methylated a-SiO2 representing SiOCH, with surface densities of 2.8 nm⁻² for Si-CH3 and 1.4 nm⁻² for OH, pentakis(dimethylamido)tantalum adsorbed on a full inhibitor layer of (dimethylamino)trimethylsilane (bound by SiMe3(NMe2) + H* → SiC3H9* + C2H7N; 0.7 per nm²), 1.45 nm² cell by rev-vdW-DF2//r2SCAN+rVV10 (remark: not checked against measurements; one patch of a glass that a learned potential made; the slab may have a lower form) => molecular adsorption energy (negative if bound) -0.69 eV
gas-phase dissociative ionization e⁻ + SiCpH2 → SiH2 + Cp⁺ + 2 e⁻ by r2SCAN-D4//ωB97X-D3(BJ) (remark: not checked against measurements) => thermochemical onset at 0 K 10.45 eV
N on O's site in amorphous InGaZnO4 of low density (4.75 g/cm³), at an O site originally bonded to Ga at 1.82 Å, In at 2.06 Å, In at 2.11 Å by r²SCAN (remark: a learned potential made the glass; not checked against measurements, and a related check on crystals missed; the RPA puts such levels lower in energy; one site in one model) => charge-state transition level (−/+) under the CBM 0.49 eV
Mo(110) surface with a 1/2 ML (2×1) oxygen overlayer in threefold sites, surface Mo atom (bonded to 14 Mo, and to N of the adsorbate; 3.3 Å below the adsorbate-free surface's top heavy atom) beside reacted NF3 (split into N (on Mo) and 3 × F (on Mo)), coverage 0.89 per nm² by RPBE ΔSCF on r2SCAN+rVV10 geometries (remark: its lab check passed, but had no case like this; other products may be lower) => Mo 3d5/2 core-electron binding energy (CEBE) from EF on a scale anchored to one measured line 228.01 eV, ΔBE(Mo 3d5/2) vs. the substrate peak 0.12 eV
fluorinated m-HfO2(-111) with 18.3 F/nm², ligand transfer F* + AlCl(CH3)2 → Cl* + AlF(CH3)2, which hands Cl to a top Hf atom (originally bonded to 5 F and 3 O), 1.31 nm² cell by transition-state theory on HSE06-D3(BJ)//r2SCAN+rVV10 (remark: r2SCAN+rVV10 missed its lab check on barriers; a lower path may exist; the products lie above the transition state; the starting site has a lower form; the surface is metastable, as it has a lower form) => log10 of the rate in s⁻¹ at which a free site reacts over the barrier with the gas at 1 Torr, 350 °C 4.2, log10 of the kinetic constant in s⁻¹ for the adsorbed molecule passing over the barrier at 150 °C 2.2, log10 of the kinetic constant in s⁻¹ for the adsorbed molecule passing over the barrier at 250 °C 4.1, log10 of the kinetic constant in s⁻¹ for the adsorbed molecule passing over the barrier at 350 °C 5.4
(benzene)(1,3-cyclohexadiene)ruthenium adsorbed on Ru(0001), with a full layer of H in fcc hollows, coverage 0.99 per nm², intact by r2SCAN+rVV10 (remark: not checked against measurements) => Ead (negative values indicate attraction to the surface) -0.75 eV
the aqueous cleavage of the Ge-Ge bond of Ge(GeH3)(OH)2-GeH3 (a cluster model of germanium) by water (helped by NH3), 3 further explicit waters, etchant at 1 mol/L, associative path by r2SCAN-D4/SMD//B3LYP-D4 (remark: this method missed its lab check; the change with temperature is unreliable; ωB97M-V's barriers for Ge and SiGe are far above those from measured etch rates) => per-bond log10 TST rate (rate in s⁻¹) for 1 M etchant at T = 80 °C -1.3
an adlayer of atomic Cl on Si-terminated PtSi(011) (axes b < a < c), 1.58 nm² cell by rev-vdW-DF2 (remark: the surface itself rearranges) => Φ at 10.1 adsorbates per nm² 5.77 eV, average QTAIM (Bader) charge per adsorbate at 10.1 nm⁻² -0.63 e
a free-standing (001) film of 6 cation layers cut from polar orthorhombic (Pca21) ZrO2, polar axis c, 1×2 cell, with 2 × (OH⁻ added on the positive face and H⁺ added on the negative face), doped with 1 Ge for Zr per 53 Å² cell, dopants in the middle layers by r2SCAN on r2SCAN+rVV10 geometries (remark: not checked against measurements) => E_sol (from rutile GeO2, releasing m-ZrO2) 0.709 eV per Ge
Si(111) with one H on each top Si atom, etch step (*Si)GeH3 → *SiH + GeH2(g) (GeH2 leaving), 1.15 nm² cell by RPBE//r2SCAN+rVV10 (remark: r2SCAN+rVV10 missed its lab check on desorption) => ΔE_rxn (to separated products) 1.63 eV
monoclinic P21/c Hf0.5Zr0.5O2 with 3.12% cation-site Ca doping and 1.56% of O sites vacant for charge compensation, clamped to the polar phase's (001) plane at +2% biaxial strain, in its own lowest orientation, one quasi-random Zr16Hf15CaO63 cell by LDA (remark: not checked against measurements) => minimum pseudocubic lattice parameter 5.101 Å, second-longest pseudocubic lattice parameter 5.102 Å, maximum pseudocubic lattice parameter 5.303 Å
β-SiC, titanium substituting for silicon (TiSi) by DD-RSH-CAM => d_min(Ti–C), q = 0 1.99 Å, off-center displacement of Ti (charge state 0) 0.00 Å
gallium arsenide GaAs, nitrogen interstitial (N_i), charge 0, spin 1/2, about C2v symmetry, nucleus: Ga with 1 N at 1.92 Å and 3 As at 2.42 to 2.56 Å, 3.01 Å from the atom with the most spin, mean of 2 alike by r2SCAN on HSE06 geometries (remark: the isotropic part lacks core polarization; in a test radical the isotropic part was over 25% off the all-electron value) => isotropic hf interaction constant a of ⁶⁹Ga 155 MHz, anisotropic part (A∥ − a_iso)/2 of the ⁶⁹Ga hyperfine interaction 5.81 MHz
Ga-site-doped GaAs (F-43m) with 3.4×10²⁰ Si atoms per cm³ (1.56% of that sublattice), periodic array of neutral dopants, at the undoped r2SCAN lattice, no spin-orbit coupling by TASK on r2SCAN geometries (remark: the same calculation in HSE06 missed its lab check) => optical band gap widening of the undoped host with the same number of electrons in the rigid-band model 0.592 eV, optical mass m_opt of the unperturbed host bands filled to the same electron concentration 0.189 m0, rigid-band unscreened plasma energy of the pristine host at equal electron density 1.58 eV